First-principles data

Crystal	Space group	Case	Theory	Metastable double acceptor level (-/2-) above Ev [eV]	Metastable double acceptor level (-/2-) below Ec [eV]
HfO2	#29	Al–Al defect pair (Al_Hf–Al_Hf)	HSE	1.34	4.74